We ran HSE06 on r²SCAN+rVV10 geometries on a freestanding (011)-oriented ZrO₂ thin film 8 cation layers thick, cut from the ferroelectric orthorhombic Pca2_1 phase (polar c axis, OH⁻ groups added to the positive face and H⁺ ions to the negative face, 1 of each per 38 Å² surface cell) (remark: not checked against measurements; the bare film is only metastable) and found that its ΔE_rxn per pair of charges added to the faces (clean-slab reference, H₂O consumed, exothermic if negative) is -2.451 eV.
We ran one-shot HSE06 on r²SCAN+rVV10 orbitals and geometries on a freestanding (011)-oriented Hf₀.₅Zr₀.₅O₂ thin film 8 cation layers thick, cut from the ferroelectric orthorhombic Pca2_1 phase (polar along c, Hf and Zr ordered in alternate layers, positive face carrying 2 extra OH⁻ and negative face 2 extra H⁺ per 37 Å²) (remark: not checked against measurements; includes the effect of the field from its faces' net charge; the bare film is only metastable; it may have no barrier to the lower form; only metastable) and found that its ΔE_rxn per pair of charges added to the faces (clean-slab reference, H₂O consumed, exothermic if negative) is -1.339 eV.